DFT results

1. Sr(ScxTb1−x)2S4 (x = 0.75) (Pnma, orthorhombic), random alloy: HSE (remark: 4f levels left out) calculated band gap 2.41 eV
2. tetragonal Ti-Mn-Pt compound TiMn2Pt (P4/mmm, tetragonal), neutral platinum vacancy defect (VPt), Pt-rich: r²SCAN unrelaxed formation energy 4.10 eV, change of net moment -0.1 μB
3. trigonal hafnium sulfide (Hf2S) (P-3m1, trigonal), (10-10) facet, terminated by Hf over Hf and, on the other side, terminated by S over Hf: r²SCAN mean surface energy 2.00 J/m², mean tensile surface stress averaged over directions 2.2 N/m
4. fluoroperovskite CsCaF3, calcium self-interstitial (Ca_{i}): r²SCAN with HSE06 band edges unpaired electrons (charge +2) 0.00, unpaired electrons (charge +1) 1, unpaired electrons (charge 0) 0.00